TiN (100), bare, MoCl5 adsorbed on a full inhibitor layer of butanoic acid (bound by nPrCOOH → C4H7O2* + ½ H2; 5.6 per nm²), in-plane cell area 1.78 nm², pressure of the gas 10 Pa; transition-state theory on r2SCAN+rVV10 (remark: not checked against measurements; each molecule is taken to wait as the bound ion; the adsorbed precursor is ionized, so this holds only at about one per cell; with estimated vibrations); common logarithm of the fraction of sites occupied by the intact molecule at equilibrium at 400 °C, disregarding reactions -0.4